First-principles data

[r2SCAN meta-GGA] GdOs4B4 in P42/n: heat of formation = -0.42 eV/atom